With ωB97M-V//ωB97X-D3(BJ), we obtain for the gas-phase dissociative ionization e⁻ + Mg(OH)(acac) → Mg(OH)⁺ + acac + 2 e⁻ (acac: acetylacetonato) (remark: not checked against measurements) a thermochemical onset at 0 K of 12.53 eV.
Calculations on a Ga atom (neighbours O at 1.83, 1.87, 1.87 and 2.29 Å; H at 1.73 Å; nearest metal Ga at 3.09 Å; 1.73 Å from the defect) at an O vacancy holding two H (charge +2; as one H on metal and a hydroxyl; the missing O was bonded to 3 Ga; nearest metals Ga at 1.9 Å, Ga at 2.0 Å, Ga at 2.4 Å, In at 3.3 Å and Ga at 3.3 Å) in non-crystalline In-Ga oxide of metal composition In:Ga = 1:1 with DFT-r2SCAN (remark: such values missed their lab check; a learned potential made the glass) yield a gallium-71 quadrupolar coupling C_Q of 9.6 MHz and an electric-field-gradient (EFG) asymmetry η of 0.54.